Simulation summary

PET-OMAD-S (machine-learned potential) gives Ga2BP3 in Cmc21 (+0.75% uniaxial strain along [010]) a strain energy of 0.521 meV/atom and a uniaxial tensile stress (negative in compression) of 1.307 GPa.
PBEsol predicts that α-aluminium fluoride in R-3c, No. 167 has an elastic constant C44 of 73.94 GPa, a frequency of the highest optical mode at Γ in the computed cell of 694.1 cm^-1, a Poisson's ratio νH in the Hill approximation of -0.006, a longitudinal sound speed in the polycrystalline material of 6.276 km/s, a polycrystalline transverse sound velocity of 4.451 km/s and a ΘD (elastic) of 645.0 K.
r2SCANh gives trigonal CdHg3Se6Zn2 in P3m1, No. 156 a calculated Eg of 0.63 eV.
HLE16 predicts that tetragonal O4PRb2Tl in I-42m, No. 121 has an electron effective mass of 3.02 m_e.
PET-OMAD-S (machine-learned potential) predicts that tetragonal PbSe5Sn4 in I4/m, No. 87 has a K0 of 50 GPa.
HSE12s gives orthorhombic CoHfSc in Ima2, No. 46 a near-Fermi-level density of states (DOS, window half-width ≈ 0.4 eV) of 0.842 states/eV per atom and a frequency of the highest optical mode at Γ in the computed cell of 255.0 cm^-1.
TASK predicts that tetragonal PbTe2 in I4/mcm, No. 140 (+6.75% shear strain between [110] and [001]) (remark: doubtful: the gap is so narrow that the bands may be crossed or inverted) has a calculated Eg of 0.12 eV.
vdW-DF gives trigonal La2Rh in P-3m1, No. 164 an average volume per atom of 35.1 Å3/atom.
PBEsol gives orthorhombic Ba2Cd3Ge4Mg in C222, No. 21 (+1% biaxial strain in the (001) plane, other dimensions held) (remark: without LO-TO splitting) a highest optical phonon frequency at Γ of 230 cm^-1.
PBEsol predicts that rhombohedral Ag3K3Sb2 in R-3m, No. 166 (remark: doubtful) has a mean high-frequency relative permittivity of 9.405, a Tr(κL)/3 at 300 K of 0.550 W/m-K, a κph(300 K) perpendicular to the c axis of 0.601 W/m-K, a c-axis κ_lat at 300 K of 0.447 W/m-K, an average lattice thermal conductivity of the isotopically pure crystal at 300 K of 0.551 W/m-K and a static refractive index n(0) averaged over directions of 3.067.
MACE-MPA-0 (machine-learned potential) predicts that Ta3B2S in P63/mmc has an elastic constant C44 of 165.4 GPa, a Poisson's ratio νH in the Hill approximation of 0.264, a longitudinal sound speed in the polycrystalline material of 5.780 km/s, a polycrystalline transverse sound velocity of 3.271 km/s and a ΘD (elastic) of 458.5 K.
PBEsol+DMFT gives trigonal GeS6TiZr in P3m1, No. 156 a largest screened d-shell local moment in the paramagnetic phase of 0.000 μB and a largest instantaneous d-shell magnetic moment of 1.428 μB.